Mo (Im3̄m), freestanding 1.78 nm thick membrane with (110) surface orientation, made, 8 atomic planes, ordered array of 7.1 F adatoms per nm² on the upper surface, at 300 K, current flow in the [11̄1̄] direction, resolved by projecting onto atom-centered spheres; DFT-r2SCAN; proportion of the total ballistic conductance G_bal in atomic plane 6, counting from the top: 11.4 %; proportion of the total ballistic conductance G_bal in atomic plane 7, counting from the top: 10.6 %; proportion of the total ballistic conductance G_bal in atomic plane 8, counting from the top: 20.7 %
B1 MgO, complex of a vacancy on the Mg sublattice and a vacancy on the O sublattice, charge 0, atom: Mg with 5 O at 1.96 to 2.06 Å, 2.3 Å from the defect; r2SCAN ΔSCF (remark: such values missed their lab check, which had only other elements; the frozen core may make Mg's shifts 10 to 20% too large); Mg 2p core-level shift (CLS) referenced to the ideal bulk crystal: 0.47 eV; initial-state Mg 2p binding-energy shift with respect to the pristine crystal: 0.51 eV; final-state relaxation contribution to the Mg 2p BE shift from the perfect-lattice value: -0.04 eV
helium–technetium neutral-atom pair in isolation, state: lowest found, energy reference: free atoms; scalar-relativistic Hartree-Fock (remark: not checked against measurements); pair potential V(r) at r = 0.3 Å: 780.8 eV; pair potential V(r) at r = 0.35 Å: 553.7 eV; pair potential V(r) at r = 0.4 Å: 397.3 eV; pair potential V(r) at r = 0.45 Å: 288.5 eV; pair potential V(r) at r = 0.5 Å: 212.4 eV; pair potential V(r) at r = 0.6 Å: 120.5 eV
ZrO₂(1̄11) (monoclinic, hydroxylated, bridging OH at 4.5 nm⁻²), surface O atom (bonded to 3 Zr, and to Hf of the adsorbate; 1.1 Å below the adsorbate-free surface's top heavy atom) beside the adsorbed product of the step O-H* + HfCl4 → O-HfCl3* + HCl, surface coverage 0.75 nm⁻²; PBEsol ΔSCF on r2SCAN+rVV10 geometries (remark: its lab check passed, but had no case like this; the product may have lower forms); oxygen 1s ionisation energy referred to the adsorbate-free surface's vacuum level after calibration against a single measured line: 534.63 eV; O 1s core-level shift with respect to the substrate line: -0.20 eV
wurtzite AlN with In on 8.33% of the cation sites and La on 8.33% of the cation sites, stress-free, one quasi-random Al40In4La4N48 cell; r2SCAN+rVV10 (remark: this method missed its lab check); ion-clamped dielectric constant perpendicular to c: 4.90; optical dielectric constant along the c-axis: 5.03
aqueous cleavage of the Si-N bond of Si(OSi(OH)3)(OH)2-NHSiH3 (a cluster model of nitride with silica on it) by acid hydrolysis with H3O⁺, 3 additional explicit water molecules, 1 M etchant, associative mechanism; ωB97M-V/C-PCM//B3LYP-D4 (remark: this method missed its lab check; in ωB97M-V/SMD it lies below a neighboring minimum, so is no barrier from that side); Gibbs free energy change from the isolated reactants to the second transition state (hydrogen transfer) at 25 °C: 20.4 kJ/mol
HfF₄ in amorphous form, reaction Hf* + F* + HBr(g) → HfBr* + HF(g) at a top Hf atom (originally bonded to 6 F), cell area 1.39 nm²; RPBE//r2SCAN+rVV10 (remark: not checked against measurements; one site of one small amorphous model); energy of reaction for ligand uptake: 0.38 eV
HBr adsorbed on fluorinated monoclinic HfO2(001), with 7.6 bridging F per nm², coverage 0.95 per nm², intact; rev-vdW-DF2//r2SCAN+rVV10 (remark: not checked against measurements; one of several forms of this termination; the surface is metastable, as it has a lower form; at best metastable, as a reacted form is lower in r2SCAN+rVV10); E_ad (negative values indicate attraction to the surface): -0.49 eV
bare wurtzite ZnO(10-10), reaction Zn* + WCl6(g) → [1 W in Zn's place, with 4 Cl adsorbed]* + ZnCl2(g) at a top Zn atom (originally bonded to 3 O), 1.34 nm² cell; RPBE//r2SCAN+rVV10 (remark: not checked against measurements; a state may be metastable); ΔE_rxn of the conversion: -5.02 eV
underdense amorphous InGaZnO₄ of density 5.24 g/cm³, O atom (bonded to 2 Ga and 1 Zn; 2.44 Å from the defect) at an O vacancy holding one H (charge -1; as H on metal; the missing O was bonded to 2 In and 2 Zn; nearest metals In at 1.7 Å, Zn at 1.8 Å, In at 2.1 Å, Zn at 2.3 Å and Ga at 3.4 Å); HSE06 on r2SCAN geometries (remark: such values missed their lab check; a learned potential made the glass; it may ionize in a larger cell; metals trap two of the electrons, and in HSE06 such forms are almost never as stable as charge +1); NQCC C_Q for ¹⁷O: 6.19 MHz
bare Ru(0001), full inhibitor layer of dichlorodimethylsilane (bound by SiMe2Cl2 → SiC2H5Cl2* + ½ H2), 1.57 nm² cell, 2.5 molecules per nm²; rev-vdW-DF2//r2SCAN+rVV10 (remark: r2SCAN+rVV10 missed its lab check on layers' densities and losses; a denser layer of further products may form; a molecule has in effect broken); mean ΔE_r per molecule: -0.74 eV; re-adsorption reaction energy of the least strongly bound molecule: -0.55 eV
O vacancy with added H and F near the a-SiO₂/a-InGaZnO₄ interface (model 2), 3.2 Å from interface 1 on the amorphous InGaZnO₄ side; DFT-r2SCAN (remark: one site in one model; a nearby site is lower; a lower state of another sort isn't counted; a lower structure may be missing; not checked against measurements); passivation reaction energy (exothermic negative), chemical potentials from H₂ and F₂ molecules, Fermi level at midgap of amorphous InGaZnO₄: -5.32 eV; passivation reaction energy (negative if exothermic) from HF (Fermi level at mid-gap of amorphous InGaZnO4): -2.50 eV
Al-rich antiphase boundary on (1 0 0) with displacement vector 1/2[1 -1 0] in L12 Al3Lu; DFT-r2SCAN (remark: not checked against measurements); APBE at the chemical potential of elemental Al: 0.401 J/m2
transition state for the gas-phase protolysis reaction TiCl₄ + H₂O₂ → Ti(OOH)Cl₃ + HCl, via the spin-singlet route; ωB97X-D3(BJ); imaginary frequency magnitude: 742 1/cm; net charge of the first reactant fragment from Hirshfeld population analysis: -0.13 e
fluorite-type PtIn₂; DFT-PBEsol (remark: not checked against measurements); square of the Drude plasma energy, (ħω_p)²: 61.4 eV²
first transition structure in the reaction where H₃PO₄ cleaves the Si–N bond of Si(OH)₃–NHSiH₃ (a molecular model of silicon nitride) in water, 3 further explicit waters, etchant at 1 mol/L, associative path; at this point: Si-O forms; B3LYP-D4/C-PCM; distance between the central Si and the leaving N: 1.840 Å; imaginary frequency magnitude: 50 1/cm; length of the forming Si–O bond: 2.851 Å; angle between the forming bond and the leaving-group bond: 169 degrees
Co(0001) (clean surface), reaction Ru(tmm)(CO)3 → Ru(tmm)(CO)2* + CO* (Ru(tmm)(CO)3 = tricarbonyl(trimethylenemethane)ruthenium) at a full inhibitor layer of ethanol (bound by EtOH → C2H5O* + ½ H2; 5.4 per nm²), less one molecule per cell,, supercell area of 1.47 nm²; r2SCAN+rVV10 (remark: not checked against measurements; from a constrained structure, not a true saddle; the reference layer relaxed to a lower form; the top may be a constrained point on the way into the layer); TS energy relative to separated reactants: 0.59 eV; ΔE_TS, inhibited minus uninhibited surface, each at its best site: 3.27 eV
polar orthorhombic (Pca21) HfO2 with Si on 3.12% of the cation sites, stress-free, one quasi-random Hf31SiO64 cell, uniform polarization reversal through the tetragonal structure; DFT-PBEsol (remark: not checked against measurements); barrier height for polarization switching: 40.2 meV per formula unit; relative energy of the reversed state (initial state = 0, dopants not redistributed): 0.2 meV per formula unit; spontaneous polarisation along c, taken as half the switched charge: 49.4 μC cm⁻²
Pt(111) (clean surface), reaction Ru(dmbd)(CO)3 → C9H9O3Ru* + H* (by C-H scission; Ru(dmbd)(CO)3 = tricarbonyl(2,3-dimethylbutadiene)ruthenium), supercell area of 1.07 nm²; rev-vdW-DF2//r2SCAN+rVV10 (remark: r2SCAN+rVV10 missed its lab check on barriers; its electronic state is in doubt); TS energy relative to separated reactants: -1.88 eV
tetragonal (P42/nmc) ZrO2 with Al on 6.25% of the cation sites and compensating vacancies on 1.56% of the O sites, clamped to the polar phase's (001) plane at -3% biaxial strain, in its own lowest orientation, one quasi-random Zr30Al2O63 cell; DFT (LDA) (remark: the same calculation in r2SCAN+rVV10 missed its lab check); average clamped static dielectric constant: 32.3; total (electronic + ionic) out-of-plane dielectric constant at fixed strain, with the fourfold axis normal to the film: 20.1; lowest eigenvalue of the clamped static dielectric tensor: 20.1; ε_2^S (static, ε_1^S ≤ ε_2^S ≤ ε_3^S, principal values): 34.1; ε_max^S (static, largest principal value): 42.8
adlayer of atomic N on N-terminated ε-TaN(10-11), A = 1.12 nm²; RPBE//rev-vdW-DF2 (remark: not checked against measurements; the surface itself rearranges; a forced packing, past saturation); average formation energy per adsorbate at a coverage of 11.6 nm⁻², relative to gas-phase N₂: 0.86 eV
Al-doped rutile TiO₂ with 2 Al replacing Ti and 1 O vacancy per 12 formula units, single stress-free SQS cell, P1; DFT-PBEsol (remark: not checked against measurements); lowest zone-center optical phonon frequency of the 35-atom cell without LO-TO splitting: 46 1/cm; highest optic-mode wavenumber at the Brillouin-zone centre (cell of 35 atoms, LO–TO splitting omitted): 834 1/cm
aqueous cleavage of the Si-F bond of Si(OSiH3)2(OH)-F (a cluster model of fluorinated SiO2) by OH⁻, 3 additional explicit water molecules, 1 M etchant, associative mechanism; ωB97M-V/C-PCM//B3LYP-D4 (remark: this method missed its lab check); largest free energy barrier at 25 °C measured from the reactants or any preceding minimum: 51.8 kJ/mol; log10(k_Eyring/s⁻¹) per bond at 25 °C with 1 mol/L etchant: 3.7
clean (110) surface of NiAl, reaction [C6H6N]* + HfCl4 → Cl* + [C6H6N]HfCl3 at a full inhibitor layer of aniline (bound by aniline → C6H6N* + ½ H2; 4.3 per nm²), cell footprint 0.92 nm², gas pressure set to 10 Pa; transition-state theory on rev-vdW-DF2//r2SCAN+rVV10 (remark: not checked against measurements; a lower path may exist; from a constrained structure, not a true saddle; with estimated vibrations); log10(r_net / s⁻¹) per site at 150 °C, competing reactions neglected: -21.3; log10(r_net / s⁻¹) per site at 250 °C, competing reactions neglected: -17.3; log10(r_net / s⁻¹) per site at 350 °C, competing reactions neglected: -14.5